First-principles data

According to r2SCAN molecular dynamics, the recoil ejection of MoO2 from the surface of one-layer MoS2 with 2.9 S atoms per nm² replaced by O (outward-normal kick to the whole MoO2 group incl. shared ligands, 4 Mo-S and 4 O-Mo bonds to the surface, Mo 1.66 Å below the highest atom, 1.40 nm² cell, 0 K, one trajectory, 19.18 eV recoil) has a force pulling the MoO2 fragment back toward the surface at 9.85 fs of 13.09 eV/Å, a force pulling the MoO2 fragment back toward the surface at 23.33 fs of 9.32 eV/Å, a force pulling the MoO2 fragment back toward the surface at 38.95 fs of 2.03 eV/Å, a force pulling the MoO2 fragment back toward the surface at 54.53 fs of 2.93 eV/Å, a force pulling the MoO2 fragment back toward the surface at 75.9 fs of 1.82 eV/Å and a force pulling the MoO2 fragment back toward the surface at 96.1 fs of 1.65 eV/Å.